Simulation summary

formula & symmetry & method & result \\
\hline
Rb2LiPCl6 & Fm-3m & r2SCAN+rVV10 shifted to the HSE06 gap & n(0) 1.99; high-frequency relative permittivity 3.96; index of refraction at 589 nm 2.08; Abbe number V$_d$ 13; direct-transition absorption onset at α = 1 × 10⁴ cm⁻¹ 3.76 eV; computed absorption threshold measured from the band-gap energy 0.48 eV \\
Ag2CdIBr3 & P1 & r2SCAN+rVV10 shifted to the HSE06 gap & n(0) 2.00; high-frequency relative permittivity 4.02; index of refraction at 589 nm 2.08; zero-frequency electronic birefringence Δn(0) 0.024; birefringence Δn at 589 nm 0.031; Abbe number V$_d$ 15 \\